Computed values

Within r2SCAN, a Si vacancy with added 3 H near the interface of SiO2 on the polar faces of 4H-SiC (0.7 Å from the SiO2/4H-SiC(0001) Si-face interface (interface 1), on the 4H-SiC side) (remark: one site in one model; shallow levels aren't counted) is found to have a favoured charge state with the Fermi energy at the 4H-SiC VBM of 0.00 e and a lowest-formation-energy charge state at the 4H-SiC conduction band minimum of -1 e.